We ran DD-PBE0 on an O vacancy in amorphous InGaZnO4 (cooled at 3 K/ps) (168-atom sample no. 6) (remark: a learned potential made the glass; not checked against measurements) and found that its long-range migration barrier from the deepest site (charge +2) is 1.54 eV.